amorphous In-Ga-Zn oxide (In:Ga:Zn = 2:1:2), O atom (bonded to 2 Ga and 2 Zn at 1.91 to 2.09 Å), defect-free, quenched sample 1
functional: HSE06 on r2SCAN geometries
remark: such values missed their lab check; a learned potential made the glass
¹⁷O C_Q: -2.98 MHz

gaseous (SiF3)2O, name: hexafluorodisiloxane
functional: ωB97X-D3(BJ)
zero point energy (ZPE): 0.684 eV

initially bare TiN(100), after replacing 11.2 N per nm² by 2 O each, reaction N(surface) + O2(g) → 2 O(surface) + 1/2 N2(g), 0.71 nm² cell
functional: rev-vdW-DF2//r2SCAN+rVV10
remark: not checked against measurements; a rebuilt layer, which a real surface needn't reach
average reaction energy from zero to this coverage: -6.08 eV

an isolated pair of neutral Mg and Sn atoms, lowest electronic state found, head-on collision, by centre-of-mass energy
functional: scalar-relativistic CCSD(T)
remark: not checked against measurements
classical turning point at 1 eV: 2.119 Å
classical turning point at 3 eV: 1.929 Å
classical turning point at 10 eV: 1.624 Å
classical turning point at 30 eV: 1.310 Å
classical turning point at 100 eV: 1.011 Å
classical turning point at 1000 eV: 0.523 Å

zirconium(III) nitride (Fm-3m, No. 225), pure shear stress on the (111) plane in the [11-2] direction
functional: DFT (r2SCAN)
remark: past the first instability in r2SCAN
ε⊥ (normal to the slip plane) at shear strain γ = 28%: 6.7 %
ε⊥ (normal to the slip plane) at shear strain γ = 31.5%: 8.3 %
ε⊥ (normal to the slip plane) at shear strain γ = 35%: 10.1 %
ε⊥ (normal to the slip plane) at shear strain γ = 38.5%: 11.9 %
ε⊥ (normal to the slip plane) at shear strain γ = 42%: 13.8 %
ε⊥ (normal to the slip plane) at shear strain γ = 45.5%: 15.9 %

gaseous BBr3(NCMe), name: (acetonitrile)tribromoboron
functional: ωB97M-V//ωB97X-D3(BJ)
Br 4p contribution to the orbital from which the electron is removed in vertical ionisation: 100 %
hole-orbital RMS radius (vertical ionisation): 2.3 Å

aqueous half-reaction [Fe(NH3)5(H2O)]³⁺ + e⁻ ⇌ [Fe(NH3)5(H2O)]²⁺
functional: ωB97M-V/SMD//B3LYP-D4 with no outer waters and a literature proton hydration energy
remark: this method missed its lab check; the method's mean absolute error on like measurements is 0.49 V
E° vs SHE: 1.27 V

N2 adsorbed on bare anatase TiO2(101), coverage 0.86 per nm², intact
functional: r2SCAN+rVV10
adsorption energy (negative if bound): -0.34 eV

gas-phase dissociation Ru(CO)(CNMe) → Ru(CO) + CNMe, CNMe: methyl isocyanide
functional: PBE0-D3(BJ)//ωB97X-D3(BJ)
remark: not checked against measurements; a ground state's spin is unsure
bond dissociation energy at 0 K: 1.85 eV

La2Ru3Ge5 (Ibam), r2SCAN structure, axes c < a < b
functional: r2SCAN + SOC + Boltzmann transport with a constant relaxation time
remark: the same calculation in r2SCAN missed its lab check on Hall coefficients for a constant mean free path; so anisotropic that a polycrystal's value can lie far from the mean
normal Hall coefficient at 295 K (low field along a, negative for n-type conduction): 9.14 ×10⁻¹⁰ m³/C
weak-field ordinary Hall coefficient at 295 K with the magnetic field along the b axis: 48.7 ×10⁻¹⁰ m³/C
ordinary part of the weak-field Hall coefficient at 295 K for H//c (RH < 0 if electron-like): -0.201 ×10⁻¹⁰ m³/C
ordinary RH at 295 K (low-field limit, directional average, negative if electron-like): 19.2 ×10⁻¹⁰ m³/C

reaction OH* → H* + O* on Al-terminated RuAl(100) precovered with 20.5 O per nm², A = 1.07 nm²
functional: harmonic transition-state theory on RPBE//rev-vdW-DF2
remark: the surface itself rearranges; an adsorbed state may be short-lived; the layer has a lower arrangement that the search missed; the barrier may be too high, as the path starts above the reactants' lowest state; the saddle has no imaginary mode on a rigid slab; may include a further rebuilding of the surface
log10(k_rev/s⁻¹) at 300 °C, per site at unit coverages: -5.6

2H-tungsten(IV) selenide, vanadium atom occupying a W lattice site, best-case growth conditions for incorporation, μ_V = -2.57 eV and μ_W = -1.82 eV with the elemental standard states as zero
functional: r2SCAN+rVV10 with HSE06 band edges
remark: not checked against measurements
formation energy in the -1 charge state with the Fermi level at the valence band maximum: 0.67 eV
E_form (EF at midgap): -0.08 eV

RuSi(110) (CsCl prototype, Ru/Si termination) with C on one Si site 2.1 Å deep, off-site relaxation of C
functional: r2SCAN+rVV10 on rescaled rev-vdW-DF2 geometries
remark: the same calculation in rev-vdW-DF2 missed its lab check on pure metals
ΔEf(C_Si) vs. CH4(g) − 2 H2(g) and solid Si: 4.42 eV
energy of segregation from the corresponding site 4.2 Å deep to this site (negative if favorable): 0.07 eV

the reaction SiI3CH3* → SiI2CH3* + I* on Si-terminated NbSi2(10-12)
functional: harmonic transition-state theory on rev-vdW-DF2
remark: this method missed its lab check on barriers; an adsorbed state has a lower form, perhaps behind a barrier
200 °C forward rate constant, log10(k/s⁻¹): 10.5
300 °C forward rate constant, log10(k/s⁻¹): 10.9
400 °C forward rate constant, log10(k/s⁻¹): 11.1

pristine molybdenum (110) substrate, C atom (bonded to H and 2 C, and to 3 Mo of the surface) of intact adsorbed Pt(MeCp)Me3, coverage = 0.89/nm2
functional: PBEsol ΔSCF on r2SCAN+rVV10 geometries
remark: not checked against measurements; partly dissociated, with a bond stretched by over 18%
core-level C 1s binding-energy shift (relative to C bonded to H, 2 C and Pt in gaseous Pt(MeCp)Me3, 1.41, 1.43 and 2.33 Å from its heavy neighbours, after adding the adsorbate-free surface's work function): -1.05 eV

Y5Ge3C (P63/mcm, No. 193), r²SCAN geometry
functional: r2SCAN + SOC
Sharvin conductance per unit area through the (0001) plane: 0.379 ×10¹⁵ S/m²
Sharvin conductance per unit area through the (10-10) plane: 0.134 ×10¹⁵ S/m²
Sharvin conductance per unit area through the (11-20) plane: 0.134 ×10¹⁵ S/m²
Sharvin conductance per unit area through the (10-11) plane: 0.303 ×10¹⁵ S/m²

non-crystalline In–Ga–Zn oxide with [In]:[Ga]:[Zn] = 2:2:1, In atom (bonded to 6 O; 2.79 Å from the defect) at interstitial H (charge -1; as H on metal; nearest metals In at 1.9 Å, In at 2.0 Å, In at 2.8 Å, In at 3.1 Å and In at 3.4 Å)
functional: HSE06 on r2SCAN geometries
remark: such values missed their lab check, which had only other elements; a learned potential made the glass; usually not the lowest form at this charge
nuclear quadrupole interaction constant C_Q(¹¹⁵In): 103 MHz

bare Cu(111), tetrakis(ethylmethylamido)hafnium adsorbed on a full inhibitor layer of 3-hexyne (bound by hexyne → C6H9* + ½ H2; 2.7 per nm²), less one molecule per cell,, 1.48 nm² cell
functional: r2SCAN+rVV10
remark: not checked against measurements
non-dissociative adsorption energy (negative if bound): -1.08 eV

gas-phase silylation Ir(acac)(CO)2 + SiH4 → Ir(SiH3)(CO)2 + Hacac, Hacac: acetylacetone (enol), acac: acetylacetonate
functional: transition-state theory with Eckart tunneling on r2SCAN-D4//ωB97X-D3(BJ)
remark: not checked against measurements
log₁₀[k∞(100 °C)/(cm³ molec⁻¹ s⁻¹)]: -26.8
log₁₀[k∞(200 °C)/(cm³ molec⁻¹ s⁻¹)]: -23.7
log₁₀[k∞(300 °C)/(cm³ molec⁻¹ s⁻¹)]: -21.7
log₁₀[k∞(400 °C)/(cm³ molec⁻¹ s⁻¹)]: -20.2

non-crystalline In-Zn oxide of metal composition In:Zn = 1:2, O atom (bonded to 3 In and 1 Zn; 2.84 Å from the defect) at interstitial H (charge +1; as a hydroxyl; nearest metals Zn at 2.3 Å, Zn at 2.4 Å, In at 2.4 Å, Zn at 2.4 Å and In at 2.8 Å)
functional: LAK on r2SCAN geometries
remark: such values missed their lab check; a learned potential made the glass
¹⁷O C_Q: 2.38 MHz

(Al, W) co-doped monoclinic Hf0.5Zr0.5O2 (P21/c) with 12.5% Al and 6.25% W on the cation sites, no applied stress, one SQS realization with cell contents Hf13Zr13Al4W2O64
functional: hybrid DFT (HSE06)
remark: not checked against measurements
mean electronic dielectric constant: 4.35

gas-phase dissociative ionization e⁻ + ZnCl2(py) → ZnCl2 + pyridine⁺ + 2 e⁻, py: pyridine
functional: ωB97M-V//ωB97X-D3(BJ)
remark: not checked against measurements
0 K thermochemical limit for the reaction: 10.21 eV

GaNb4S8 (F-43m), r2SCAN structure
functional: LAK + Boltzmann transport with a constant relaxation time
remark: the same calculation in r2SCAN missed its lab check on Hall coefficients for a constant mean free path
low-field ordinary Hall constant at 295 K (positive if hole-like): -15.0 ×10⁻¹⁰ m³/C

the gas-phase reaction Hf(OMe)4(py) → Hf(OMe)4 + pyridine, py: pyridine
functional: a collision-limit estimate on r2SCAN-D4//PBE0-D3(BJ)
remark: not checked against measurements
log10(k∞,max/s⁻¹) at 200 °C: 11.1
log10(k∞,max/s⁻¹) at 300 °C: 12.3
log10(k∞,max/s⁻¹) at 400 °C: 13.1